HSE06 run on (101) RhPt₄Al₅ surface (P4/m), 5.6 Å slab finished: density of states within about 0.2 eV of the Fermi level = 0.309 states/eV per atom
v2-sregTM run on Ru₂RhCo₅ (P3m1) finished: density of states within about 0.4 eV of the Fermi level = 1.098 states/eV per atom, spin polarisation near the Fermi level = -15.44 %, largest spin moment on one atom = 1.817 μB
PBEsol run on ordered In₀.₆Al₀.₄N (Imm2), neutral indium self-interstitial, relative to the pure elements, supercell of 30 atoms finished: formation energy = 7.15 eV
r2SCAN run on TaVRuAl (F-43m) finished: density of states within about 0.2 eV of the Fermi level = 0.068 states/eV per atom, spin polarisation near the Fermi level = -53.67 %, largest spin moment on one atom = 2.321 μB
r2SCAN run on MnFeSi (P3m1), neutral Mn vacancy (8-fold site), 36-atom cell (remark: not the ground state; doubtful: the moment doesn't fit the electron count, so bands are partly filled on this k-mesh) finished: net spin moment of the cell = 11.16 μB, largest spin moment on one atom = 3.042 μB
BLYP run on ordered Ta₀.₅Nb₀.₅MoC (P3m1), neutral carbon-site vacancy (next to 3 Mo and 3 Nb), relative to the pure elements, supercell of 24 atoms (remark: doubtful: it includes the strain energy of another functional's geometry) finished: formation energy = 2.01 eV
r2SCAN run on Ca₅Cu₂Cd (Fmmm), strontium substitutional on calcium (9-fold site), site fraction 1/20 finished: substitution energy = 0.17 eV
r2SCAN run on Ba₂SrO₃ (Fddd), nitrogen substitutional on oxygen (site 1 of 2), site fraction 1/12 finished: net spin moment of the cell = 1 μB
PBEsol run on Zr₃Ta₂C₅, thin (100)-oriented layer, parent-cubic {211} orientation, with a thickness of about 14 Å finished: work function = 4.57 eV
PBEsol run on Rb₂TeBrCl₃I₂ (Cm) (remark: doubtful) finished: electron effective mass = 0.53 m_e
r2SCAN run on Ba2Pt3Zn6 (P31m), neutral H interstitial, 33-atom cell, from the pure elements finished: formation energy = -0.34 eV
HSEsol run on TiMo₃S₂Se₆ (Cm), phosphorus substitutional on sulfur (next to 1 Mo and 2 Ti), site fraction 1/4 finished: density of states within about 0.4 eV of the Fermi level = 0.228 states/eV per atom
vdW-DF-cx run on La₃Co₂Sn₇ (P2/m), zinc substitutional on cobalt, site fraction 1/4 (remark: doubtful: it includes the strain energy of another functional's geometry) finished: substitution energy = 0.46 eV
r2SCAN run on Ba2CuSn3 (Fmmm) finished: density of states within about 0.4 eV of the Fermi level = 0.341 states/eV per atom
HISS run on ThSi2 (P6/mmm), (10-11) surface, 10.7 Å film (remark: doubtful: it includes the strain energy of another functional's geometry) finished: surface energy = 0.95 J/m2
r2SCAN+SOC run on (101) Ta₂Nb₂Ru surface (I4/mmm), 9.4 Å slab (remark: doubtful: it includes the strain energy of another functional's geometry) finished: surface energy = 2.93 J/m2
HSE06 run on (010) ordered InP₀.₂₅As₀.₇₅ surface (Cm), 6.4 Å slab finished: computed band gap = 1.09 eV
HSE06 run on (010) Ti₃Ir₂NiInAl₂ surface (Amm2), 12.5 Å slab finished: density of states within about 0.2 eV of the Fermi level = 0.485 states/eV per atom
LDA run on Ni5Si2 (Cccm), (010) surface, 11.0 Å film finished: density of states within about 0.2 eV of the Fermi level = 0.689 states/eV per atom
r2SCAN run on wurtzite BP (P6₃mc), zinc substitutional on boron, site fraction 1/36 finished: lattice constant a = 3.205 Å, lattice constant c = 5.329 Å, mean distance from the doped site to its 4 nearest neighbours = 2.178 Å, change in volume per atom = 1.534 %
r2SCAN run on MgCd₃PdPtCu₆ (R3m) finished: density of states within about 0.4 eV of the Fermi level = 0.283 states/eV per atom, energy of mixing from Mg4PdPtCu6 and Cd4PdPtCu6 in the R-3m structure = -14.36 meV/atom
r2SCAN run on (110) Ba₅Sr₄Mg surface (P4/mmm), 6.1 Å slab finished: mean distance to the nearest neighbour = 4.077 Å, distance between the film's outermost nuclei = 3.306 Å, shortest distance between two atoms = 3.576 Å
r2SCAN run on AlB2-type MoB₂ finished: density of states within about 0.4 eV of the Fermi level = 0.472 states/eV per atom
MACE-MPA-0+D3(BJ) (machine-learned potential) run on Ti₃InN (R-3m), silver substitutional on titanium, site fraction 1/21 finished: substitution energy = 2.33 eV
HSE06 run on NbAs₂ (C2/m), zinc substitutional on arsenic (8-fold site), site fraction 1/24 finished: substitution energy = 2.40 eV
r2SCAN+rVV10 run on ordered PdSe₀.₅S₁.₅ (Pc) finished: formation energy = -0.38 eV/atom
PBEsol run on Au2AgZn (P4/mmm) (remark: without LO-TO splitting) finished: highest zone-center phonon = 177 cm-1
r2SCAN run on ordered Mg₀.₅Hg₄.₅BeS₃Te₃ (Cm) finished: energy of mixing from BeHg3S2Te2 and MgHg3S2Te2 in the R3m structure = -5.817 meV/atom
r2SCAN+rVV10 run on Ti5WCo4 (P4/mmm), (110) surface, 8.5 Å film finished: work function = 4.39 eV
r2SCAN+rVV10 run on CrSeI (P21/m), sheet, 1 layer finished: electron effective mass = 0.56 m_e
HSE12s run on Sc₆BiSe₃ (P2₁/m) finished: density of states within about 0.4 eV of the Fermi level = 0.536 states/eV per atom
SevenNet-l3i5 (machine-learned potential) run on Al2SbBi (I-42d) finished: volume = 32.1 Å³/atom